DFT results

HISS run on CaCo2GeSi (#107) finished: volume = 15.1 Å³/atom